Simulation summary

- In1 O3 Sb1 (R3m), at a pressure of 1.5 GPa: r2SCAN volume 15.5 Å³ per atom
- Cu2 La1 P2 Sr1 (P-3m1): PET-OMAD-S (machine-learned potential) lowest optical phonon at the zone centre (negative if imaginary) 103.0 cm⁻¹
- At3 Cs1 K1 Rb1 (C2/m): PET-MAD-S 1.6 (machine-learned potential) transverse speed of sound in a polycrystal 0.792 km/s, elastic Debye temperature 68.83 K
- In1 Sn1 Te3 (P-31m): LDA volume 32.5 Å³ per atom
- S1 Se3 Sn3 Te2 (P3m1), lattice fixed to that of Pt3SSe3Te2: r2SCAN+D3(BJ) (remark: without LO-TO splitting) highest zone-center phonon frequency 307 cm⁻¹
- Pt1 Si3 Sr1 (I4mm): PET-OMAD-S (machine-learned potential) volume 18.2 Å³ per atom
- NiAs-type TiAs (P63/mmc), at 8 GPa: r2SCAN resistivity at 300 K 30.9 μΩ cm
- BaRuP (P4/nmm): HSE06 (remark: doubtful: it includes the strain energy of another functional's geometry) formation energy -1.02 eV per atom
- H6 Lu1 Na1 Ru1 (F-43m): PET-OMAD-S (machine-learned potential) shear modulus (Hill average) 34.26 GPa, Young's modulus (Hill average) 87.50 GPa, elastic constant C11 112.4 GPa, elastic constant C12 41.93 GPa, elastic constant C44 33.64 GPa, Poisson's ratio (Hill average) 0.277
- As1 Li1 Ru1 Zr1 (F-43m): TASK calculated band gap 1.37 eV
- IrPtCuAl (F-43m): N12 bulk modulus 223 GPa
- B2 Ga1 S6 Sr1 (R-3): SevenNet-0 (machine-learned potential) formation energy -0.70 eV per atom
- NaIrSe2 (P-3m1): PBEsol formation energy -0.60 eV per atom
- Gd1 Sc4 (I4/mmm): r2SCAN density of states within about 0.4 eV of the Fermi level 1.646 states/eV per atom, largest spin moment on one atom 7.403 μB
- aluminium sulfide (P3m1), lattice fixed to that of Al2Se3: HSE06+D3(BJ) calculated band gap 3.07 eV [measured: unstrained Al2S3 (P61): band gap 4.1 eV]
- Pb1 Se3 Te2 Zn4 (Cm): r2SCAN bulk modulus 45 GPa